tetragonal PtZn3 (100) (space group I4/mmm, No. 139), 9.3 Å film by r²SCAN → density of states within about 0.2 eV of the Fermi level 0.261 states/eV per atom
Sr2Ir (space group Fm-3m), (110) surface, 12.6 Å film by v2-sregTM → density of states within about 0.2 eV of the Fermi level 0.958 states/eV per atom
ZrTiMo2C4 (space group C2/m) by r2SCAN-L → density of states within about 0.2 eV of the Fermi level 0.337 states/eV per atom
CoGaGe, (110) film, about 10 Å thick (on the ordered crystal's own axes) by r²SCAN → density of states within about 0.2 eV of the Fermi level 0.629 states/eV per atom
cubic Rb2AgNiF6 (110) (space group Fm-3m, No. 225), 11.9 Å film by GGA-PBEsol → density of states within about 0.2 eV of the Fermi level 0.134 states/eV per atom, spin polarisation near the Fermi level 99.69 %, largest spin moment on one atom 0.940 μB
tetragonal RhPdGa (110) (space group I4mm, No. 107), 12.3 Å film by GGA-PBEsol → density of states within about 0.2 eV of the Fermi level 0.746 states/eV per atom
tetragonal La3Cu (110) (space group P4/mmm, No. 123), 5.1 Å film by r²SCAN → density of states within about 0.2 eV of the Fermi level 1.247 states/eV per atom
tetragonal LaRu2P2 (space group I4/mmm, No. 139) by LDA → density of states within about 0.2 eV of the Fermi level 0.508 states/eV per atom
RhCu3Al6 (space group P3m1), (11-20) surface, 6.2 Å film by r²SCAN (remark: doubtful) → density of states within about 0.2 eV of the Fermi level 0.305 states/eV per atom
monoclinic Ti5FeN6 (010) (space group C2/m, No. 12), 13.4 Å film by r²SCAN (remark: not the ground state) → density of states within about 0.2 eV of the Fermi level 0.335 states/eV per atom, spin polarisation near the Fermi level -0.31 %, largest spin moment on one atom 3.415 μB
tetragonal AgSn (100) (space group I4/m, No. 87), 10.6 Å film by HSE12s → density of states within about 0.2 eV of the Fermi level 0.410 states/eV per atom
hexagonal Sc3MnAl3Si2 (10-10) (space group P-62m, No. 189), 5.7 Å film by GGA-PBEsol (remark: not the ground state) → density of states within about 0.2 eV of the Fermi level 0.680 states/eV per atom, spin polarisation near the Fermi level -31.83 %, largest spin moment on one atom 1.500 μB
tetragonal V3PdCu (110) (space group I4mm, No. 107), 6.4 Å film by r²SCAN → density of states within about 0.2 eV of the Fermi level 0.998 states/eV per atom
orthorhombic WCr (001) (space group Imma, No. 74), 12.8 Å film by r2SCAN+rVV10 → density of states within about 0.2 eV of the Fermi level 0.723 states/eV per atom
cubic TiV2Ru (110) (space group F-43m, No. 216), 10.6 Å film by GGA-PBEsol → density of states within about 0.2 eV of the Fermi level 1.172 states/eV per atom
cubic RuRhAlSi (110) (space group F-43m, No. 216), 4.2 Å film by vdW-DF3-opt1 (remark: doubtful) → density of states within about 0.2 eV of the Fermi level 0.730 states/eV per atom
cubic Ta2MnFe (space group Fm-3m, No. 225) by LDA (VWN) → density of states within about 0.2 eV of the Fermi level 0.784 states/eV per atom, mean Fermi velocity 3.298 10⁵ m/s, spin polarisation near the Fermi level 59.96 %, largest spin moment on one atom 0.837 μB
hexagonal ZrCr6Ge6 (10-11) (space group P6/mmm, No. 191), 3.8 Å film by r²SCAN → density of states within about 0.2 eV of the Fermi level 0.467 states/eV per atom
rhombohedral Hf3N (space group R-3c, No. 167) by MVS → density of states within about 0.2 eV of the Fermi level 0.544 states/eV per atom
trigonal Hf2Ni4ZnGa (10-10) (space group P-3m1, No. 164), 10.5 Å film by r²SCAN → density of states within about 0.2 eV of the Fermi level 0.549 states/eV per atom
FrRbO4 (space group C2/m), (010) surface, 6.4 Å film by MS0 → density of states within about 0.2 eV of the Fermi level 2.221 states/eV per atom
L12 MgPt3 (111), 6.8 Å film by HSE → density of states within about 0.2 eV of the Fermi level 0.788 states/eV per atom
Fe4PdNi7 (space group P-1), (001) surface, 12.3 Å film by r²SCAN → density of states within about 0.2 eV of the Fermi level 0.793 states/eV per atom, spin polarisation near the Fermi level -61.29 %, largest spin moment on one atom 3.303 μB
tetragonal Hf4CuGa (101) (space group P4/mcc, No. 124), 6.1 Å film by r2SCAN+SOC → density of states within about 0.2 eV of the Fermi level 1.020 states/eV per atom
CoNi (space group Pnma) by GGA-PBEsol → density of states within about 0.2 eV of the Fermi level 1.026 states/eV per atom, spin polarisation near the Fermi level -70.67 %, largest spin moment on one atom 1.728 μB [observed: CoNi (Fm-3m): ordered moment = 1.8 μB (for Co, neutron diffraction)]
Zr3Ag5, (110) film, about 7 Å thick, with Au for the outermost Ag by HSE → density of states within about 0.2 eV of the Fermi level 0.427 states/eV per atom
rhombohedral Ba2RhNi (11-20) (space group R3m, No. 160), 8.5 Å film by BEEF-vdW → density of states within about 0.2 eV of the Fermi level 0.962 states/eV per atom, spin polarisation near the Fermi level -1.74 %, largest spin moment on one atom 0.150 μB
Ti2VC3 (space group I4/mmm) by MGGAC → density of states within about 0.2 eV of the Fermi level 0.320 states/eV per atom
cubic MnNiSn (space group F-43m, No. 216) by r²SCAN → density of states within about 0.2 eV of the Fermi level 0.598 states/eV per atom, mean Fermi velocity 5.722 10⁵ m/s, spin polarisation near the Fermi level -15.90 %, largest spin moment on one atom 3.921 μB
monoclinic Au2Ag3In2 (space group C2/m, No. 12) by r2SCAN+SOC → density of states within about 0.2 eV of the Fermi level 0.268 states/eV per atom
Pd5Te2 (space group C2/m), (001) surface, 11.8 Å film by HSE (remark: doubtful: a label or description may not fit the structure that was computed) → density of states within about 0.2 eV of the Fermi level 0.408 states/eV per atom
VRh5, (010) film, about 11 Å thick, with Ir for the outermost Rh by r²SCAN → density of states within about 0.2 eV of the Fermi level 0.923 states/eV per atom